First-principles data

- hexagonal EuAlGe in P-6m2: r2SCAN mean atomic volume 23.5 Å³ per atom
- rhombohedral BaAl2HfO6 in R32: LDA min. optical phonon freq. at Γ (imag. as negative) -246.2 cm-1
- orthorhombic ordered Sn0.5Ge0.5O2 in Cmmm, +1% isotropic strain within the (001) plane: rigid-ion Morse (force field) (remark: without LO-TO splitting) highest Γ-point phonon frequency 894 cm-1
- AlTaSe4 in P-6m2, at 1 GPa: PBE+D3(BJ) mean atomic volume 20.4 Å³ per atom
- Ta4NbC5 in R-3m, -3% uniaxial strain along [0001]: PBEsol density of states within about 0.2 eV of the Fermi energy 0.355 states/eV per atom
- orthorhombic ordered MoSe1.5Te0.5 in Imm2: r2SCAN+D3(BJ) lattice constant a 3.359 Å, unit-cell parameter b 26.71 Å, c 5.811 Å, density ρ 7.088 g/cm^3, mean NN distance 2.559 Å, minimum distance from Se to its nearest neighbors 2.519 Å
- orthorhombic LaZrNO2 in Pmma, at 5 gigapascals: revPBE CBM effective mass 0.51 m_0
- orthorhombic PZT 50/50 in Amm2, -2% axial strain in the [100] direction: PBEsol longest Pb–neighbour distance in the first coordination sphere 2.957 Å, mean transverse strain ε_trans 0.998 %